- low-density amorphous InGaZnO₄ (4.75 g/cm³), O atom (bonded to 1 In, 1 Ga and 2 Zn; 3.91 Å from the defect) at an O vacancy (charge +2; the missing O was bonded to 1 In, 1 Ga and 1 Zn; nearest metals Ga at 2.1 Å, In at 2.5 Å, Zn at 2.5 Å, In at 3.3 Å and Ga at 3.4 Å): LAK on r2SCAN geometries (remark: such values missed their lab check; a learned potential made the glass) quadrupole coupling C_Q of ¹⁷O -1.32 MHz
- CH₃C(O)CHC(CH₂)O* -> CH₃C(O)CHCCH₂* + O* on PtSi(011) with Si termination, in the b < a < c setting: RPBE//rev-vdW-DF2 (remark: not checked against measurements; the surface itself rearranges) reaction energy (each species adsorbed separately) -0.22 eV
- near-interfacial V_O in an amorphous Al₂O₃/SiO₂ bilayer, both layers amorphous, 1.4 Å into the amorphous SiO2 from interface 2, at a site bonded to 1 Al + 1 Si, Fermi level at the VBM of amorphous Al2O3, against O2 molecules: HISS (remark: one site in one model; not converged with the cell's size; not checked against measurements) formation energy (charge +1) 2.77 eV, formation energy (charge 0) 5.78 eV
- gaseous Si(O)Me, name: methyloxosilicon: ωB97X-D3(BJ) Hirshfeld charge on the Si atom 0.44 e, Hirshfeld charge on the O atom -0.44 e, Hirshfeld charge on the methyl ligand 0.00 e, Hirshfeld spin population on the Si atom 0.61, Hirshfeld spin population on the O atom 0.19, Hirshfeld spin population on the methyl ligand 0.20
- a 4-atom Cu cluster on Si(100)-(2×1), with one NH2 and one H on each dimer, and every NH2 on the same side of the row, lowest form found, unreacted with the surface: DFT (PBEsol) (remark: the same calculation in r2SCAN+rVV10 missed its lab check; an atom lies within the surface; rests on an intact structure that is metastable against reacting with the surface) energy per atom relative to the bulk metal 1.01 eV, binding energy per atom against free atoms (positive if bound) 3.07 eV, energy to split into adsorbed clusters of 2 and 2 atoms 0.92 eV
- GaN (P63mc), wurtzite structure, in compression along [10-10], other stresses relaxed: HSE06 on r2SCAN geometries (remark: on a coarse k-mesh that may miss the band edges) band gap (at r2SCAN's highest stress) 2.62 eV
- AlH3(N(CH3)3) adsorbed on Ir(111) precovered with 11.6 Al per nm², 1.03 nm² cell: r2SCAN+rVV10//rev-vdW-DF2 (remark: the same calculation in rev-vdW-DF2 missed its lab check on clean surfaces; the surface itself rearranges; an adsorbed state may be short-lived; the search may have missed a lower arrangement of the layer) adsorption energy (negative if bound) -1.67 eV
- 8-formula-unit cell of brookite TiO₂ with 1 Hf substituted for Ti, stress-free: HSE06 on r2SCAN+rVV10 geometries (remark: the same calculation in r2SCAN+rVV10 missed its lab check; these methods wrongly put other TiO2 phases below rutile; the brookite cell's phonons weren't tested) energy relative to the rutile phase -45.5 meV per formula unit
- cubic indium(III) oxide, complex of a N dopant on an O site and an interstitial H atom (N_{O}–Hᵢ), in its lowest form at each charge: r2SCAN meta-GGA (remark: the pair may not be bound; the supercell may bias an open shell's anisotropy; not checked against measurements) lowest principal value of the elastic dipole (positive if it expands the crystal) (charge +3, Fermi level at the valence band top) 9.6 eV, middle principal value of the elastic dipole (positive if it expands the crystal) (charge +3, Fermi level at the valence band top) 14.8 eV, highest principal value of the elastic dipole (positive if it expands the crystal) (charge +3, Fermi level at the valence band top) 18.2 eV
- alpha-quartz silicon dioxide, complex of an Al dopant on a Si site and an O monovacancy (Al_{Si}–V_{O}), charge 0, spin 1/2, about C1 symmetry, nucleus: O with 1 Si at 1.59 Å and 1 Al at 1.67 Å, 3.9 Å from the atom with the most spin: HSE06 hybrid DFT (remark: this charge is never the stable one) principal ¹⁷O hyperfine value (smallest in size) -9.55 MHz, principal ¹⁷O hyperfine value (middle in size) -9.60 MHz, principal ¹⁷O hyperfine value (largest in size) -19.6 MHz, core-polarization part of the isotropic ¹⁷O hyperfine coupling 2.39 MHz
- monoclinic hafnia (P2₁/c), interstitial Ru atom (Ruᵢ), net spin 1 μB at charge -1 and 0 μB at charge -2: HSE06 hybrid DFT (remark: one charge is never the lowest (negative U)) mass-weighted displacement ΔQ between the charge states (-1/-2) 2.67 amu^½ Å, largest displacement of an atom between the charge states (-1/-2) 0.18 Å
- bare TiN(100), reaction MoO2Cl2 → MoO2Cl* + Cl* at a full inhibitor layer of butylamine (bound by BuNH2 → C4H10N* + ½ H2; 5.6 per nm²), 1.78 nm² cell: r2SCAN+rVV10 (remark: not checked against measurements; the inhibitors move aside, over an unknown barrier) reaction energy (from the separated reactants to the adsorbed products) -3.75 eV
- charge-compensated Al/Ge co-doped polar orthorhombic ZrO₂ (Pca2_1) with Al on 6.25% and Ge on 3.12% of cation sites and vacancies on 1.56% of O sites, stress-free, one quasi-random Zr29Al2GeO63 cell: HSE06 hybrid DFT (remark: not checked against measurements; the polar phase is strongly distorted) computed band gap (counting any defect levels) 5.25 eV
- solution-phase equilibrium C₇H₅N₂⁻ + [Ni(H₂O)₆]²⁺ ⇌ [Ni(C₇H₅N₂)(H₂O)₅]⁺ + H₂O (solvent: water), ligand, in any protonation state: benzimidazole: PBE0-D3(BJ)/SMD//B3LYP-D4 with no outer waters (remark: the same calculation in ωB97M-V/SMD missed its lab check; the method's mean absolute error on like measurements is 8.8 log units) log10 of the binding constant at 25 °C 10.2
- sinoite (disilicon dinitride oxide), As dopant on a Si site (As_{Si}): DD-RSH-CAM distance from the As atom to its nearest neighbour, O (charge +1) 1.68 Å, displacement of the As atom from the lattice site (charge +1) 0.02 Å, distance from the As atom to its nearest neighbour, N (charge -1) 1.87 Å, displacement of the As atom from the lattice site (charge -1) 0.38 Å, distance from the As atom to its nearest neighbour, N (charge -3) 1.92 Å, displacement of the As atom from the lattice site (charge -3) 0.62 Å
- In-Ga-Zn oxide (amorphous, 4:1:1 metal atomic ratio), O atom (bonded to 2 In and 1 Zn at 1.94 to 2.07 Å), defect-free, quenched sample 1: HSE06 on r2SCAN geometries (remark: such values missed their lab check; a learned potential made the glass) quadrupole coupling C_Q of ¹⁷O 1.88 MHz
- gaseous Cu4(C3H9O3P)4(O2CCF3)4 (C3H9O3P has SMILES COP(OC)OC), from the crystal with space group P-1, 2 formula units per primitive cell, an ordered model of a disordered crystal: rev-vdW-DF2 dipole moment 1.53 D, lowest harmonic wavenumber 11 cm-1, mean Cu-O bond length 2.072 Å, mean Cu-P bond length 2.125 Å
- orthorhombic intermetallic Ca₂MgPt₂ (Immm), r2SCAN structure, axes a < b < c: r2SCAN + Boltzmann transport with a constant mean free path (remark: not checked against measurements) transverse orbital magnetoresistance Δρ/ρ (averaged over three axes, with field times mean free path at 100 T nm) 1.1 %, transverse orbital magnetoresistance Δρ/ρ (averaged over three axes, with field times mean free path at 1000 T nm) 31 %, longitudinal orbital magnetoresistance Δρ/ρ (averaged over three axes, with field times mean free path at 100 T nm) 0.50 %, longitudinal orbital magnetoresistance Δρ/ρ (averaged over three axes, with field times mean free path at 1000 T nm) 11 %
- In-Ga-Zn oxide (amorphous, 2:1:2 metal atomic ratio), O atom (bonded to 2 In, 1 Ga and 1 Zn; 2.36 Å from the defect) at interstitial H (charge -1; as a hydroxyl; nearest metals Zn at 2.5 Å, In at 2.6 Å, Ga at 2.6 Å, Zn at 2.6 Å and Zn at 2.7 Å): LAK on r2SCAN geometries (remark: such values missed their lab check; a learned potential made the glass; it may ionize in a larger cell; metals trap two of the electrons, and in HSE06 such forms are almost never as stable as charge +1) quadrupole coupling C_Q of ¹⁷O 2.62 MHz
- the reaction cyclo[C(CH2CH3)(SiI2)CHCHCHCH]* → (EtCp)* + SiI2* on Ru/Si-terminated CsCl-type RuSi(110): RPBE//rev-vdW-DF2 (remark: not checked against measurements) reaction energy (each species adsorbed separately) 0.75 eV
- removal of one chlorine atom from an isolated OsOCl₄ molecule to leave OsOCl₃: PBE0-D3(BJ)//ωB97X-D3(BJ) (remark: not checked against measurements) bond dissociation energy at 0 K 2.34 eV
- NbRuP (Pnma), r2SCAN structure, axes b < a < c: HSE06 hybrid DFT mean Fermi velocity 3.88 ×10⁵ m/s
- I atom transfer from adsorbed AlBrI to the Al-terminated Al₃Ta(110) surface, leaving AlBr*: r2SCAN+rVV10//rev-vdW-DF2 (remark: this method puts whole depositions too far uphill; the surface itself rearranges) reaction energy (each species adsorbed separately) 0.55 eV
- Σ83 (119)[1-10] symmetric tilt grain boundary in fcc Al: r2SCAN meta-GGA (remark: this method missed its lab check) grain boundary energy 0.595 J/m², excess volume per area 0.29 Å
- cation-codoped polar orthorhombic Hf₀.₅Zr₀.₅O₂ containing Ga (6.25% of cation sites) and Ta (6.25% of cation sites), stress-free, one quasi-random Hf14Zr14Ga2Ta2O64 cell: r2SCAN meta-GGA (remark: not checked against measurements) Hill bulk modulus 191 GPa, Hill shear modulus 101 GPa
- rutile cell of 8 TiO₂ formula units in which 1 Al and 1 Ta occupy Ti sites, lowest arrangement found, (110) film clamped to the lattice of MoO2, space group Cm, the ideal rutile cell's axes a ≤ b: PBEsol on r2SCAN+rVV10 geometries (remark: not checked against measurements; for one orientation of the dopants) mean Born effective charge of Ta along a 6.37 e, mean Born effective charge of Ta along b 6.37 e, mean Born effective charge of Ta along c 8.42 e, mean Born effective charge of O along a -2.64 e, mean Born effective charge of O along b -2.64 e, mean Born effective charge of O along c -3.35 e
- polar orthorhombic (Pca21) Hf0.5Zr0.5O2 with Ti on 6.25% of the cation sites, clamped to the polar phase's (111) plane at 0% biaxial strain, in its own lowest orientation, one quasi-random Hf15Zr15Ti2O64 cell: HSE06 on r2SCAN+rVV10 geometries (remark: not checked against measurements) highest filled level relative to the polar Pca21 film's (aligned at the anions) 0.00 eV, lowest empty level relative to the polar Pca21 film's (aligned at the anions) 0.00 eV
- amorphous Si3N4 with 4.3 NH2 and 4.3 NH per nm², reaction N-H* + Hf(NMe2)4 → N-Hf(NMe2)3* + HNMe2 (Hf(NMe2)4 = tetrakis(dimethylamido)hafnium) at a full inhibitor layer of pivalic acid (bound by tBuCOOH + NH2* → C5H9O2* + NH3; 3.4 per nm²), less one molecule per cell,, 1.16 nm² cell: r2SCAN+rVV10 (remark: not checked against measurements; its edge-sharing tetrahedra may be unusually reactive; one patch of a glass that a learned potential made; the slab has a lower form) transition-state energy (relative to the separated reactants) 1.74 eV, activation barrier (from the adsorbed state) 2.50 eV, shift of the transition-state energy by the inhibitor (inhibited less uninhibited surface, each at its best site) 2.65 eV, reaction energy (from the separated reactants to the adsorbed products) 1.21 eV, reaction energy (from the separated reactants to the separated products) 0.84 eV
- amorphous SiO_x network with stoichiometry x = 1.75 (represented by Si₄₀O₇₀), reaction Si-Si + HF → Si-F + H-Si of one molecule with one Si-Si bond, mean over 3 typical bonds: r2SCAN on r2SCAN+rVV10 geometries (remark: barely checked against measurements; the glass is a bond-switching model; probably about 0.2 eV too low, to judge by coupled cluster on molecules; many such bonds gave no path) transition-state energy (relative to the free gas and the empty glass) 1.63 eV, activation barrier (from the molecule's lowest state beside the bond) 1.82 eV
- gas-phase dissociative electron attachment e⁻ + GaMe2(SiH3) → GaMe2⁻ + SiH3: B2GP-PLYP-D3(BJ)//ωB97X-D3(BJ) (remark: not checked against measurements) thermochemical threshold energy at 0 K 2.01 eV
- hafnon (hafnium orthosilicate), complex of a Si-on-Hf antisite and an O monovacancy (Si_{Hf}–V_{O}), charge +2, Cs symmetry: RPBE at r2SCAN's lattice mean distance from Si to 6 O neighbours (for the defect's Si, 96-site cell) 1.876 Å
- gas-phase reaction Hf(CH3O)3Cp + cyclo[OSiH2OSiH2OSiH2] → Hf(OSiH2OSiH2OSiH2(cyclo[CHCHCHCHCH]))(CH3O)3, second reactant: a molecular model of a siloxane ring of three Si; surface modeled: silica: PBE0-D3(BJ)//ωB97X-D3(BJ) (remark: not checked against measurements) activation enthalpy at 298 K (from separated reactants, singlet path) 118.6 kJ/mol